Computed values

Task: estimate the r2SCAN result for a C dopant on a P site paired with a Se dopant on a P site in cubic indium phosphide [F-43m, No. 216] (most stable geometry for each charge state).
Answer: relaxation volume ΔV_rel of the 0 charge state -14.6 Å^3, lower bound over defect orientations of the formation energy change per unit tensile biaxial strain in the (001) plane, defect charge 0 51 meV/%, upper bound over defect orientations of the formation energy change per unit tensile biaxial strain in the (001) plane, defect charge 0 59 meV/%, lowest slope of formation energy vs. tensile strain among defect orientations, uniaxial stress along [110], charge 0 21 meV/% and strain derivative of the defect formation energy for uniaxial stress along [110] (tensile strain positive), charge state 0, maximum over defect orientations 30 meV/%

Task: estimate the HSE06 result for a Ca dopant on a Zr site paired with a Cl dopant on an O site in baddeleyite (zirconia) (most stable geometry for each charge state) (remark: not checked against measurements).
Answer: relaxation volume for q = -1, EF at the VBM 10.8 Å^3, relaxation volume in charge state -1 with the Fermi level at the conduction band minimum 11.4 Å^3, sensitivity of the defect formation energy to biaxial tensile strain in the (001) plane, charge state -1, electron chemical potential at the VBM -424 meV/% and strain sensitivity of the charged-state formation energy at the VBM, q = -1, uniaxial tensile stress along [100], signed per unit tensile strain -92 meV/%

Q: What does r2SCAN give for the N interstitial paired with an Al-site vacancy in titanium trialuminide [I4/mmm, No. 139] (V_Al at Wyckoff 4d, D0₂₂ (Al3Ti-type))?
A: The relaxation volume in a 256-site supercell is 1.8 Å^3, the nearest defect atom–Al distance is 1.94 Å, the N–vacancy-centre distance is 2.32 Å and the QTAIM charge of the N defect atom is -2.38 e.

Task: estimate the DD-r²SCAN result for an Al dopant on a Hf site paired with a Ti dopant on a Hf site in hafnium oxide [Pca2_1, No. 29] (most stable geometry for each charge state) (remark: not checked against measurements).
Answer: relaxation volume for q = -1, EF at the VBM -4.9 Å^3, relaxation volume in charge state -1 with the Fermi level at the conduction band minimum -6.8 Å^3, sensitivity of the defect formation energy to biaxial tensile strain in the (001) plane, charge state -1, electron chemical potential at the VBM 107 meV/% and strain sensitivity of the charged-state formation energy at the VBM, q = -1, uniaxial tensile stress along [100], signed per unit tensile strain -23 meV/%

Task: estimate the r2SCAN result for a vanadium dopant on a Sn site in rutile tin dioxide [P4_2/mnm, No. 136] (most stable geometry for each charge state) (remark: not checked against measurements).
Answer: relaxation volume for q = +1, EF at the VBM -8.5 Å^3, relaxation volume in charge state +1 with the Fermi level at the conduction band minimum 0.1 Å^3, sensitivity of the defect formation energy to biaxial tensile strain in the (001) plane, charge state +1, electron chemical potential at the VBM 96 meV/% and strain sensitivity of the charged-state formation energy at the VBM, q = +1, uniaxial tensile stress along [100], signed per unit tensile strain 19 meV/%

Task: estimate the r2SCAN result for a La dopant on a Hf site paired with antisite Si on the Hf sublattice in hafnon (hafnium silicate) (most stable geometry for each charge state) (remark: not checked against measurements).
Answer: relaxation volume for q = -1, EF at the VBM 8.8 Å^3, relaxation volume in charge state -1 with the Fermi level at the conduction band minimum 4.9 Å^3, sensitivity of the defect formation energy to biaxial tensile strain in the (001) plane, charge state -1, electron chemical potential at the VBM -179 meV/%, lowest slope of formation energy vs. tensile strain among defect orientations, uniaxial stress along [100], charge -1, Fermi level at the valence band maximum -200 meV/% and upper limit over orientations of the formation energy vs. tensile strain slope, uniaxial stress along [100], charge -1, Fermi energy at the valence band edge 30 meV/%

Q: What does DD-r²SCAN give for Ge on Si's site next to interstitial F in α-quartz SiO2 [P3221] (in its lowest form at each charge) (remark: not checked against measurements)?
A: The relaxation volume for q = -1, EF at the VBM is 24.9 Å^3, the relaxation volume in charge state -1 with the Fermi level at the conduction band minimum is 4.2 Å^3, the sensitivity of the defect formation energy to biaxial tensile strain in the (001) plane, charge state -1, electron chemical potential at the VBM is -146 meV/%, the lowest slope of formation energy vs. tensile strain among defect orientations, uniaxial stress along [100], charge -1, Fermi level at the valence band maximum is -75 meV/% and the upper limit over orientations of the formation energy vs. tensile strain slope, uniaxial stress along [100], charge -1, Fermi energy at the valence band edge is -38 meV/%.

Task: estimate the DD-r²SCAN result for Au at a substitutional site paired with In at a substitutional site in diamond cubic silicon (most stable geometry for each charge state).
Answer: relaxation volume for q = -1, EF at the VBM 13.8 Å^3, relaxation volume in charge state -1 with the Fermi level at the conduction band minimum 16.6 Å^3, minimum dE_f/dε over defect orientations for biaxial tensile strain in the (001) plane, q = -1, EF at the VBM -149 meV/%, upper bound over defect orientations of the formation energy change per unit tensile biaxial strain in the (001) plane, charge -1, Fermi level at VBM -88 meV/%, lowest slope of formation energy vs. tensile strain among defect orientations, uniaxial stress along [110], charge -1, Fermi level at the valence band maximum -152 meV/% and upper limit over orientations of the formation energy vs. tensile strain slope, uniaxial stress along [110], charge -1, Fermi energy at the valence band edge 12 meV/%

Q: What does HSE06 give for the O interstitial in zinc telluride [F-43m, No. 216] (in the most stable geometry along its diffusion pathway) (remark: not checked against measurements)?
A: The relaxation volume ΔV_rel of the 0 charge state is 14.4 Å^3.

Task: estimate the r2SCAN result for Zr on Sc's site next to a vacancy of Sc in cubic Sc2O3 [Ia-3] (in the lowest form on its migration path) (remark: a rival form or path lies close; not checked against measurements).
Answer: relaxation volume for q = -2, EF at the VBM 8.8 Å^3 and relaxation volume in charge state -2 with the Fermi level at the conduction band minimum 6.1 Å^3

Q: What does DD-r²SCAN give for an As dopant on a Si site paired with a B dopant on a C site in 4H-silicon carbide (most stable geometry for each charge state) (remark: not checked against measurements)?
A: The relaxation volume for q = +1, EF at the VBM is 6.5 Å^3, the relaxation volume in charge state +1 with the Fermi level at the conduction band minimum is 6.9 Å^3, the sensitivity of the defect formation energy to biaxial tensile strain in the (001) plane, charge state +1, electron chemical potential at the VBM is -171 meV/%, the lowest slope of formation energy vs. tensile strain among defect orientations, uniaxial stress along [100], charge +1, Fermi level at the valence band maximum is -97 meV/% and the upper limit over orientations of the formation energy vs. tensile strain slope, uniaxial stress along [100], charge +1, Fermi energy at the valence band edge is -11 meV/%.

Task: estimate the HSE06 result for Cl on O's site next to Zn on Ga's site in β-Ga2O3 [C2/m] (in its lowest form at each charge) (remark: not checked against measurements).
Answer: relaxation volume ΔV_rel of the 0 charge state 11.0 Å^3, dE_f/dε for biaxial strain in the (001) plane, tension positive, q = 0 -150 meV/% and ∂E_form/∂ε for [100] uniaxial loading with free lateral relaxation, tensile strain positive, charge 0 -17 meV/%